Simulation summary

cubic LaPt(1 1 0) surface in Fm-3m, 16.8 Å film; r2SCAN meta-GGA; density of electronic states g(E) within roughly 0.2 eV on either side of the Fermi level 0.588 states/eV per atom
hexagonal Ag3ZnIn3(0001) surface in P6_3/mmc, 6.7 Å film; r²SCAN+D3(BJ)-ATM; density of electronic states g(E) within roughly 0.2 eV on either side of the Fermi level 0.541 states/eV per atom
orthorhombic Zr2ZnC in Cmcm; r2SCAN meta-GGA; density of electronic states g(E) within roughly 0.2 eV on either side of the Fermi level 0.415 states/eV per atom
tetragonal YMn2Si2 in I4/mmm; HSE12; density of electronic states g(E) within roughly 0.2 eV on either side of the Fermi level 0.272 states/eV per atom; electron spin polarization in an energy window around E_F -10.49 %; maximum spin magnetic moment on a single atom 3.594 μB; vs experimental value: ordered moment = 2.4 μB (for Mn)